Calculated properties

Within LAK on r2SCAN geometries, a Zn atom (bonded to 4 O; to 5 O without the defect; 2.61 Å from the defect) at an O vacancy holding one H (charge +1; as H on metal; the missing O was bonded to 1 In, 1 Ga and 1 Zn; nearest metals Ga at 1.8 Å, In at 2.3 Å, Zn at 2.6 Å, Ga at 3.3 Å and Zn at 3.5 Å) in amorphous multicomponent oxide with In, Ga and Zn cations in a mole ratio of 2:1:1 (remark: such values missed their lab check; a learned potential made the glass) is found to have a quadrupole coupling C_Q of ⁶⁷Zn of 31.3 MHz.
Within transition-state theory on r2SCAN-D4//ωB97M-V, the gas-phase reaction Ti(nBu)(NMe2)3 → TiH(NMe2)3 + C4H8 (C4H8: 1-butene) (remark: not checked against measurements) is found to have a log10 of the high-pressure rate constant in s⁻¹ (200 °C) of -4.1, a log10 of the high-pressure rate constant in s⁻¹ (300 °C) of -1.2 and a log10 of the high-pressure rate constant in s⁻¹ (400 °C) of 0.9.
gaseous RuO3F⁻ (triplet, anion of: fluorotrioxoruthenium) was studied in ωB97X-D3(BJ), where its Hirshfeld charge on the Ru atom equals 0.74 e, its Hirshfeld charge on each O atom equals -0.46 e, its Hirshfeld charge on the F atom equals -0.35 e, its Hirshfeld spin population on the Ru atom equals 0.98, its Hirshfeld spin population on each O atom equals 0.33 and its Hirshfeld spin population on the F atom equals 0.03.
Within hybrid DFT (HSE06), Zn hopping between interstitial positions in zinc-blende Si0.5Ge0.5 (an ordered alloy, path: the lowest for long-range travel, charge +2) (remark: a rival form or path lies close; not checked against measurements) is found to have a migration volume (positive if pressure raises the barrier) of 3.7 Å³, a slope of the migration barrier with tensile biaxial strain in the (001) plane of -26 meV/%, a slope of the migration barrier with tensile strain under uniaxial stress along [110] (minimum over orientations) of -19 meV/% and a slope of the migration barrier with tensile strain under uniaxial stress along [110] (maximum over orientations) of -5 meV/%.
Within transition-state theory on HSE06-D3(BJ)//r2SCAN+rVV10, the reaction MoCl5 → MoCl4* + Cl* at a full inhibitor layer of 3-hexyne (bound by hexyne + H* → C6H11*; 2.5 per nm²) on non-crystalline HfO2 with 6.7 surface OH groups per square nanometer (10 Pa gas pressure, 1.19 nm² cell) (remark: not checked against measurements; an unconfirmed saddle; includes a rearrangement of the surface; one patch of a glass that a learned potential made; the adsorbed precursor is ionized, so this holds only at about one per cell; with estimated vibrations) is found to have a log10 of the rate constant of the reaction from the adsorbed state in s⁻¹ (400 °C) of 3.0.
Within RPBE, a 4-atom Mg cluster on W(110) (unreacted with the surface) (remark: the same calculation in r2SCAN+rVV10 missed its lab check) is found to have an energy of the heaped or upright form less the flat-lying form of 1.31 eV.
Within transition-state theory on r2SCAN+rVV10, the reaction [CHO2]* + HfCp(NMe2)3 → NMe2* + [CHO2]Hf(C5H5)(NMe2)2 (HfCp(NMe2)3 = (cyclopentadienyl)tris(dimethylamido)hafnium) at a full inhibitor layer of HCOOH (bound by HCOOH + OH* → CHO2* + H2O; 4.1 per nm²), less one molecule per cell, on amorphous SiO2 with 4.1 OH per nm² (1.45 nm² cell, gas at 10 Pa) (remark: not checked against measurements; from a constrained structure, not a true saddle; one patch of a glass that a learned potential made; the slab has a lower form; with estimated vibrations) is found to have a log10 of the prefactor of the reaction from the adsorbed state in s⁻¹ (250 °C) of 10.2 and a log10 of the rate constant of the reaction from the adsorbed state in s⁻¹ (250 °C) of 3.1.
Within HSE06 + transition-state theory with a kT/h prefactor, near-interface regular oxygen atom, a-HfO2 on a-InGaZnO4 (1.4 Å into the amorphous InGaZnO4 from interface 1, total charge +1, reaction: O-H → H on another O, sought towards the channel's middle) (remark: one path at one site in one model; the products have a lower arrangement; not checked against measurements) is found to have a log10 of the zero-point-corrected reverse rate per second (at 125 °C) of 10.8 and a log10 of the zero-point-corrected reverse rate per second (at 400 °C) of 11.9.
Within rev-vdW-DF2, Ta(CH3O)5* + H* → Ta(CH3O)4* + CH3OH* on Al-terminated Al3Ta(110) (remark: this method puts whole depositions too far uphill) is found to have a reaction energy (each species adsorbed separately) of 0.65 eV.
hexafluorobutadiene adsorbed on Si(100)-(2×1), with one H on each dimer atom (coverage 0.85 per nm², reacted: split into C4F5 (on Si) and F (on Si), 1 C-F bond opened) was studied in r2SCAN+rVV10 (remark: not checked against measurements; other products may be lower), where its reactive adsorption energy from the gas (negative if exothermic) equals -2.51 eV.
Si-O cleavage by aqueous HF/CH3COOH in a Si(OSiH3)2F-OSiH3 cluster representing SiO2 (3 additional explicit water molecules, 1 M preassociated etchant, associative pathway) was studied in ωB97M-V/C-PCM//B3LYP-D4 (remark: this method missed its lab check; the change with temperature is unreliable), where its log10 of the Eyring rate per bond in s⁻¹ (80 °C, 1 mol/L of preassociated etchant) equals 2.5.
the reaction Rh(cod)(Cp)* → Rh(cyclo[CCHCHCHCH])(cod)* + H* on Rh(111) precovered with 3.8 NH per nm² (1.57 nm² cell, cod: 1,5-cyclooctadiene) was studied in harmonic transition-state theory on optB88-vdW//rev-vdW-DF2 (remark: the same calculation in rev-vdW-DF2 missed its lab check on clean surfaces' barriers; any barrier to entering the layer is left out; may be too fast, as any rise to the separated fragments isn't counted), where its log10 of the reaction probability per collision from the gas (300 °C, if the layer doesn't block it) equals 0.0.
a neutral Ne atom interacting with a neutral Kr atom in vacuum (different orbitals for different spins, lowest state found) was studied in scalar-relativistic r2SCAN, where its net number of unpaired spins (0.15 Å apart) equals 2, its net number of unpaired spins (0.2 Å apart) equals 2, its net number of unpaired spins (0.25 Å apart) equals 2, its net number of unpaired spins (0.3 Å apart) equals 2, its net number of unpaired spins (0.35 Å apart) equals 0.00 and its net number of unpaired spins (0.4 Å apart) equals 0.00.
Within DFT-LDA, wurtzite GaN with Zn on 4.17% of the cation sites and Zr on 4.17% of the cation sites (stress-free, one quasi-random Ga44Zn2Zr2N48 cell, uniform polarization reversal through the layered hexagonal structure) (remark: the same calculation in r2SCAN+rVV10 missed its lab check; real films switch at far lower fields) is found to have an intrinsic coercive field from the path's steepest slope (forward) of 35.9 MV/cm and an intrinsic coercive field from the path's steepest slope (backward) of 35.2 MV/cm.
Within ωB97M-V//ωB97X-D3(BJ), gas-phase elimination of atomic oxygen from NbO2Cl⁺ yielding NbOCl⁺ (remark: not checked against measurements) is found to have a dissociation energy at 0 K of 3.76 eV.
Within harmonic transition-state theory on RPBE//rev-vdW-DF2, the elementary step NH2NH* → NHNH* + H* on F-covered Ir(111) with 13.6 preadsorbed F atoms per nm² (simulation cell of 1.03 nm² in the surface plane) (remark: the barrier may be too high, as the path starts above the reactants' lowest state) is found to have a log10 of the forward rate constant in s⁻¹ (200 °C) of 0.8, a log10 of the forward rate constant in s⁻¹ (300 °C) of 3.0, a log10 of the forward rate constant in s⁻¹ (400 °C) of 4.6 and a log10 of the backward rate constant in s⁻¹ (300 °C, per site at unit coverages) of 6.9.